Simulation summary

At the PBEsol level, Al2GaInN4 [I-42m] (+1.2% biaxial strain in the (001) plane) (remark: without LO-TO splitting) shows a highest Γ-point phonon frequency of 651 cm^-1.
At the PBEsol level, AgK5O2S [P4/mmm] (on the lattice of K5AuO2S) shows a nearest-neighbor distance averaged over all atoms of 2.482 angstrom and a mean distance d_avg of the 2 nearest atoms from the Ag site of 1.988 angstrom.